First-principles data

optB88-vdW//rev-vdW-DF2 gives the elementary step Rh(CH2CHCH2)2* + * → Rh(CH2CHCH2)* + CH2CHCH2* on Rh(100) (remark: the same calculation in rev-vdW-DF2 missed its lab check) an energy barrier for the surface reaction from the adsorbed initial state of 0.23 eV.
optB88-vdW//rev-vdW-DF2 predicts that the reaction HCOOH* → HCO* + OH* on Ru(0001) precovered with 5.9 CH3 per nm² (1.02 nm² cell) (remark: the same calculation in rev-vdW-DF2 missed its lab check on clean surfaces' barriers) has an energy barrier for the surface reaction from the adsorbed initial state of 0.23 eV and a TS energy shift, covered minus clean surface, gas-referenced of -0.04 eV.
optB88-vdW//rev-vdW-DF2 predicts that the reaction Mo(C6H6)2* → Mo(cyclo[CCHCHCHCHCH])(C6H6)* + H* on Mo(321) precovered with 6.6 CO per nm² (1.67 nm² cell) (remark: the same calculation in rev-vdW-DF2 missed its lab check on clean surfaces' barriers; a bond is so stretched that an adsorbate may be little more than its pieces) has an energy barrier for the surface reaction from the adsorbed initial state of 0.85 eV.
RPBE//rev-vdW-DF2 gives the elementary step CH3OH* + * → CH3* + OH* on Ir(100) an energy barrier for the surface reaction from the adsorbed initial state of 1.69 eV and a transition-state energy relative to the gas-phase reactant of 1.56 eV.
RPBE//rev-vdW-DF2 gives the reaction CoCp(CO)2* → CoCp(CO)* + CO* on Si-terminated CoSi2(111) precovered with 5.4 CH3 per nm² (supercell area of 1.49 nm²) (remark: the surface itself rearranges; the reactant is unbound in this method, so this means little) an energy barrier for the surface reaction from the adsorbed initial state of 0.15 eV.
rev-vdW-DF2 predicts that RuCl2(CO)3(ads) → RuCl2(CO)2(ads) + CO(ads) on RuAl(100) (Al termination, Cl precoverage 3.7 nm⁻²) (supercell area of 1.07 nm²) (remark: this method missed its lab check on clean surfaces' barriers; the search may have missed a lower arrangement of the layer) has an energy barrier for the surface reaction from the adsorbed initial state of 1.02 eV, a transition-state energy relative to the gas-phase reactant of -3.09 eV and a TS energy shift, covered minus clean surface, gas-referenced of 0.65 eV.